Computed values

* Fe3GaN4 [P-43m, No. 215]: HSE06 hybrid DFT (remark: doubtful: a missing or small moment may come from starting with too little spin, or none) electronic DOS in a window of about ±0.4 eV centered on the Fermi energy 0.155 states/eV per atom